Calculated properties

PBEsol predicts that a single Al adatom on the uncovered anatase TiO2(101) surface (remark: the same calculation in r2SCAN+rVV10 missed its lab check on metal adatoms; the adatom is metastable, as it's lower once it enters or rearranges the surface; it lies within the top layers, so is no ordinary adatom) has an energy change on adsorbing an isolated atom on the surface (negative if bound) of -4.698 eV.
r2SCAN+rVV10 predicts that Pca2₁ Hf0.5Zr0.5O2 with 6.25% Y on cation sites and 3.12% H on anion sites (stress-free, one quasi-random Hf15Zr15Y2O62H2 cell, uniform polarization reversal with oxygen crossing the cation planes, through Pbcm) has a mean distance moved by the anions relative to the cations of 0.713 Å and a path-averaged Z* per anion of -1.95 e.
rev-vdW-DF2 predicts that CH3C(C)NCCH2 adsorbed on Al/Cu-terminated η2-CuAl(001) (axes b < c < a) has a minimum adsorbate–surface C–Al distance of 1.94 Å, a minimum adsorbate–surface C–Cu distance of 2.13 Å, a minimum adsorbate–surface N–Al distance of 1.93 Å, a longest C-C bond length in the adsorbate of 1.51 Å and a largest C-N bond length inside the adsorbate of 1.45 Å.
PBEsol on HSE06 geometries predicts that Ga on Si's site next to interstitial Cr in diamond cubic Si in Fd-3m (charge +1, spin 2, about Cs symmetry, nucleus: Si with 4 Si at 2.33 to 2.36 Å, 4.88 Å from the atom with the most spin) (remark: the isotropic part lacks core polarization) has an A_iso(²⁹Si) of -7.16 MHz and an anisotropic part b of the silicon-29 hyperfine interaction (where A∥ = a + 2b) of -0.96 MHz.
optB88-vdW//rev-vdW-DF2 predicts that the surface reaction TiF4* + SiCl3* → TiF3* + SiCl3F* on an Si/Ti-terminated (131) slab of the C54 polymorph of TiSi2 (axes a < b < c) (remark: this method puts whole depositions too far uphill) has a reaction energy with each species adsorbed separately of 1.17 eV.
RPBE//r2SCAN+rVV10 gives the etch step (*Si)GeCl3 + Cl(g) → *Si• + GeCl4(g) (Cl• breaking the last Ge-Si back bond, from the Ge side; once the site has reacted with 2 Cl2) on Si0.5Ge0.5(100) (2×1) reconstruction with one Cl on each atom of the dimers (at a site where one Ge atom starts bonded to Cl at 2.17, Cl at 2.17, Cl at 2.17, Si at 2.52 Å, 1.22 nm² cell) (remark: r2SCAN+rVV10 missed its lab check on barriers; includes the strain of a crowded layer; one random arrangement of the alloy; semilocal DFT tends to lower or remove radicals' barriers; without the halogen atom's spin-orbit coupling) an ETS relative to the separated reactants of 0.28 eV.
r2SCAN ΔSCF predicts that the Sr(Hf)–F(O) pair in ZrHfO4 in Pc (polar orthorhombic phase, Hf and Zr in alternate (001) planes, charge -1, on the O site with 2 Hf at 2.04 to 2.13 Å and 1 Zr at 2.17 Å, atom: Sr with 1 F at 2.26 Å and 7 O at 2.31 to 3.08 Å, part of the defect) (remark: such values missed their lab check, which had only other elements) has a Sr 3d XPS chemical shift vs. Sr on the Hf site (q = -2) of 0.43 eV, an initial-state Sr 3d binding-energy shift with respect to the Sr_Hf defect with charge -2 of 0.38 eV and a final-state relaxation contribution to the Sr 3d BE shift (reference: Sr on the Hf sublattice at charge -2) of 0.05 eV.
binary-encounter-Bethe (BEB) theory on G0W0 levels//ωB97X-D3(BJ) predicts that gaseous SeMeBr (name: bromo(methyl)selenium) (remark: not checked against measurements) has a total electron-impact ionization cross section at 10 eV of 0.316 Å², a total electron-impact ionization cross section at 12 eV of 1.07 Å², a total electron-impact ionization cross section at 15 eV of 2.90 Å², a total electron-impact ionization cross section at 20 eV of 5.84 Å², a total electron-impact ionization cross section at 30 eV of 9.52 Å² and a total electron-impact ionization cross section at 50 eV of 11.9 Å².
r2SCAN+rVV10 predicts that a thin-film GaN(0001) capacitor (wurtzite phase, VO2-terminated SrVO3(001) electrodes, short-circuited) (8 cation planes thick, cubic perovskite SrVO3 strained to fit the film, abrupt single-domain model) (remark: not checked against measurements; an electrode reconstructed) has an out-of-plane strain at the film centre with respect to bulk constrained to the same in-plane lattice of -0.3 %.
r2SCAN on HSE06 geometries gives the Cl(C)–Al(Si) pair in 4H-SiC (4H polytype, charge +1, spin 1/2, on the hexagonal site of C and the hexagonal site of Si, about Cs symmetry, nucleus: C with 4 Si at 1.86 to 1.90 Å, 4.37 Å from the atom with the most spin, mean of 2 alike) a Voronoi spin population of the atom of 0.013 electrons.
HSE06 on r2SCAN geometries predicts that an H atom (of a hydroxyl; nearest O at 1.005 and 1.61 Å; its O has Ga at 1.96 Å (which has 5 O), Ga at 1.97 Å (5 O)) at interstitial H (charge +1; as a hydroxyl; nearest metals Ga at 2.3 Å, Ga at 2.4 Å, Ga at 2.5 Å, Ga at 2.6 Å and Ga at 3.4 Å) in gallium zinc oxide (amorphous, 5 Ga per 1 Zn) (remark: such values missed their lab check, which had only other elements; a learned potential made the glass; includes a lasting rearrangement of the glass) has a ²H C_Q of 0.179 MHz and an asymmetry parameter of the nuclear quadrupole interaction of 0.19.
RPBE ΔSCF on r2SCAN+rVV10 geometries predicts that a C atom (bonded to 3 H and C; one of 4 alike) of intact adsorbed (di-sec-butylamino)silane on uncovered (111) face of copper (coverage 1.14 per nm²) (remark: its lab check passed, but had no case like this; the hole is probably overscreened in this small cell) has a C 1s BE (vs. EF, one-point calibration to experiment) of 285.12 eV.
r2SCAN on HSE06 geometries gives the Va(Al)–Hf(Al) pair in α-Al2O3 (charge 0, spin 1, about C1 symmetry, nucleus: Al with 6 O at 1.83 to 1.96 Å, 1.88 Å from the atom with the most spin) (remark: the isotropic part lacks core polarization) a ²⁷Al Fermi contact coupling A_iso of -9.66 MHz and a ²⁷Al anisotropic hyperfine constant b (A∥ = a + 2b) of 0.58 MHz.
r2SCAN+rVV10//rev-vdW-DF2 gives the reaction Ti(N(CH3)2)2Cl2* → Ti(N(CH3)2)2Cl* + Cl* on Al-terminated Al3Ti(110) precovered with 2.9 N(CH3)2 per nm² (1.4 nm² cell) (remark: the same calculation in rev-vdW-DF2 missed its lab check on clean surfaces' barriers; the layer rearranges into a higher form than its reference, and a lower one may exist; the barrier may be too high, as the path starts above the reactants' lowest state; may include the slab's own magnetism; the program warned about an electronic state) an activation energy from the adsorbed reactant of 0.54 eV.
HSE06 (relaxed in HSE06) predicts that H interstitial in amorphous In-W-O (In:W = 14:1) (remark: a learned potential made the glass; the activation energy is too high, to judge by measurements on In-Ga-Zn oxides) has a std. dev. over samples of the long-range hopping barrier from the deepest site, charge +1 of 0.17 eV.
HSE06 gives V_O–H complex near the a-Al2O3/a-SiO2 interface (2.6 Å into the amorphous Al2O3 from interface 1) (remark: one site in one model; includes a wider rearrangement of the stack; a lower structure may be missing; the passivant doesn't stay bonded at the defect; its depth differs with its charge; not checked against measurements) a binding energy Eb referenced to an isolated H atom, positive for a bound state, for the Fermi level at the valence band maximum of amorphous Al2O3 of 4.86 eV and an energy required to remove the H atom to a free atom, with the Fermi level at midgap of amorphous Al2O3 of 2.14 eV.
r2SCAN predicts that trigonal Al3Ni2 in P-3m1 (D513 structure, in tension along [2-1-10], other stresses relaxed) (remark: past the first instability in r2SCAN) has a strain energy at 17.5% tensile strain of 227.9 meV per atom, a strain energy at 20% tensile strain of 281.2 meV per atom, a strain energy at 22.5% tensile strain of 335.4 meV per atom, a strain energy at 25% tensile strain of 389.4 meV per atom and a strain energy at 27.5% tensile strain of 442.4 meV per atom.
harmonic transition-state theory on r2SCAN+rVV10//rev-vdW-DF2 predicts that the RuH2(PF3)4* + H* → RuH(PF3)4* + H2* step on Al-terminated RuAl(100) bearing a H precoverage of 13.6 atoms per nm² (1.61 nm² cell) (remark: the same calculation in rev-vdW-DF2 missed its lab check on clean surfaces' barriers; an adsorbed state may be short-lived; it may split as it lands; may be too fast, as any rise to the separated fragments isn't counted) has a lg(kf/s⁻¹) at 200 °C, site-normalised, unit coverages of 10.0, a lg(kf/s⁻¹) at 300 °C, site-normalised, unit coverages of 10.5 and a lg(kf/s⁻¹) at 400 °C, site-normalised, unit coverages of 10.9.
RPBE on rescaled r2SCAN geometries gives a free-standing 3.11 nm thick (110) film of CuAl2 in I4/mcm (29 atomic layers, both faces Al-terminated and cut 1.35 Å above the next Al layer, with 4.9 O atoms/nm² adsorbed in an ordered layer on the top face) an electronic density of states D(EF) per atom of the conducting material of 0.365 states/(eV atom).
r2SCAN predicts that diffusion of Ag along the Cu(111)–Ru(0001) coincidence boundary (matched at 13:12 surface cells, rotated by 16.1°, Ru strained by -2.7% and -2.7%) (remark: this method missed its lab check; an idealized interface) has a segregation energy relative to the most stable site in bulk Cu (negative = favourable) of -0.04 eV.
G0W0@ωB97X-D3(BJ)//ωB97X-D3(BJ) predicts that gaseous C2F5CH=CH2 (name: 3,3,4,4,4-pentafluoro-1-butene) has an electron binding energy of occupied level 7, numbered downward from the highest with degenerate levels taken together of 16.4 eV, an electron binding energy of occupied level 8, numbered downward from the highest with degenerate levels taken together of 16.7 eV, an electron binding energy of occupied level 9, numbered downward from the highest with degenerate levels taken together of 17.3 eV, an electron binding energy of occupied level 10, numbered downward from the highest with degenerate levels taken together of 18.5 eV and an electron binding energy of occupied level 11, numbered downward from the highest with degenerate levels taken together of 19.5 eV.
HSE06 ΔSCF on r2SCAN geometries gives Ge on La's site next to a vacancy of La in hexagonal La2O3 in P-3m1 (charge -2, atom: O with 3 La at 2.28 to 2.30 Å, 2.5 Å from the defect) (remark: such values missed their lab check) an O 1s core-level shift relative to the same site in the perfect crystal of -0.64 eV and an O 1s BE shift referenced to the mean over O sites in the pristine host of -0.51 eV.
PBEsol ΔSCF on r2SCAN+rVV10 geometries gives a surface Ta atom (bonded to 5 N, and to 2 C of the adsorbate; 0.1 Å below the adsorbate-free surface's top heavy atom; one of 2 alike) beside intact adsorbed dicobalt hexacarbonyl tert-butylacetylene on distorted cubic TaN(100) without adsorbates (coverage 0.65 per nm²) (remark: its lab check passed, but had no case like this; the thin slab distorts; the surface is metastable, as it has a lower form; a lower magnetic state wasn't used; partly dissociated, with a bond stretched by over 18%; the slab is probably too thin, so it may be 0.4 eV off) a Ta 4f7/2 chemical shift referenced to the substrate's own Ta 4f7/2 line of -0.16 eV.
rev-vdW-DF2 gives HCO on Ru(0001) precovered with C5HF6O2 (hfac) at 1.3 per nm² (1.59 nm² cell, hfac: hexafluoroacetylacetonate) (remark: this method missed its lab check on clean surfaces; an adsorbed state may be short-lived; the clean surface's cell may differ in width) a ΔE_ads relative to the clean surface (positive = weaker adsorption) of -0.01 eV.